{"compound": "(0 0 1) SiGe surface", "space_group": "C2/c", "system": "hydrogen-terminated film, 11.1 Å thick", "method": "GGA-PBEsol", "film thickness t between the outermost non-hydrogen atom centers [angstrom]": 9.644, "d_min (non-H atoms only) [angstrom]": 2.331}
{"compound": "Ge", "space_group": "Ia-3", "system": "(110) surface, 9.8 Å film, hydrogen-capped", "method": "GGA-PBEsol", "film thickness t between the outermost non-hydrogen atom centers [angstrom]": 9.437, "d_min (non-H atoms only) [angstrom]": 2.415}
{"compound": "elemental tin (Sn)", "space_group": "P6_3/mmc", "system": "(0001)-oriented surface, hydrogen-terminated film, 3.8 Å thick", "method": "GGA-PBE", "film thickness t between the outermost non-hydrogen atom centers [angstrom]": 0.832, "d_min (non-H atoms only) [angstrom]": 2.837}
{"compound": "elemental silicon (Si)", "space_group": "C2/m", "system": "(0 0 1)-oriented surface, hydrogen-terminated film, 11.1 Å thick", "method": "GGA-PBE", "film thickness t between the outermost non-hydrogen atom centers [angstrom]": 10.28, "d_min (non-H atoms only) [angstrom]": 2.327}